low-cristobalite SiO2(101) (single-silanol coverage: 4.9 nm⁻²), band of the O-H stretch of hydrogen-bonded OH bonded to Si (the higher in wavenumber of 2 such; one mode per cell) at the reacting site after the step Ge-O-H* + Hf(NMe2)4 → Ge-O-Hf(NMe2)3* + HNMe2 (earlier: GeCl4 binds at O-H and loses Cl as HCl, then H2O replaces the grafted group's Cl with OH, releasing HCl (three times)), supercell cross-section 1.6 nm² by PBEsol (remark: not checked against measurements; the product may have lower forms; rough, from few k-points) → sum of the two in-plane components of the infrared intensity per cell 1800 km/mol